DFT results

| compound | space group | system | method | result |
|---|---|---|---|---|
| rhombohedral Na2HCl | R-3m | +3% equibiaxial strain in (0001), other strain components zero | revTPSS | ΔE vs. the undeformed cell 4.735 meV/atom; average in-plane normal stress (+ tensile, − compressive) 1.434 GPa |
| tetragonal silicon(IV) sulfide | - | +1.5% equibiaxial strain in (001) | PBEsol | ΔE vs. the undeformed cell 0.388 meV/atom; average in-plane normal stress (+ tensile, − compressive) 0.332 GPa |
| trigonal Sn3Ge4C | P3m1 | -1.5% equibiaxial strain in (10-10) | GFN1-xTB (tight binding) | ΔE vs. the undeformed cell 2.435 meV/atom; average in-plane normal stress (+ tensile, − compressive) -1.232 GPa |
| HfZrO4 | I-4m2 | +1.5% shear strain between [110] and [001] | optB88-vdW | ΔE vs. the undeformed cell 0.215 meV/atom; τ 0.329 GPa |